DFT results

Q: What does PET-MAD-S 1.6 (machine-learned potential) give for BeMg2ZnSeTe3 (space group Amm2)?
A: The lowest q = 0 optical phonon frequency ν_opt (minus sign if imaginary) is 50.96 cm^-1.